DFT results

tetragonal barium metatitanate [P4mm, tetragonal], substitutional lead on the titanium site (PbTi) by r2SCAN (remark: the perfect host is probably unstable at 0 K; this charge state isn't settled) => distance from the Pb atom to its nearest neighbour, O (charge +1) 2.11 Å, displacement of the Pb atom from the lattice site (charge +1) 0.09 Å